Computed values

The reaction Ru(tmm)(CO)3 → Ru(tmm)(CO)2* + CO (Ru(tmm)(CO)3 = tricarbonyl(trimethylenemethane)ruthenium) on bare amorphous HfO2 (1.19 nm² cell) was studied in optB88-vdW//r²SCAN+rVV10 (remark: r2SCAN+rVV10 missed its lab check on barriers; one patch of a glass that a learned potential made), where its transition-state energy (relative to the separated reactants) equals 0.13 eV.
The reaction [C2H5O]* + Hf(NMe2)4 → NMe2* + [C2H5O]Hf(NMe2)3 (Hf(NMe2)4 = tetrakis(dimethylamido)hafnium) at a full inhibitor layer of ethanol (bound by EtOH + OH* → C2H5O* + H2O; 5.7 per nm²), less one molecule per cell, on wurtzite CoO(0001) with 5.7 bridging OH per nm² (a model of cobalt's native oxide) (1.40 nm² cell, gas at 10 Pa) was studied in transition-state theory on r²SCAN+rVV10 (remark: not checked against measurements; from a constrained structure, not a true saddle; in the adsorbed product the ligand only bridges to the surface; other bonds change too; with estimated vibrations), where its log10 of the reverse rate constant in s⁻¹ (250 °C) equals 7.2.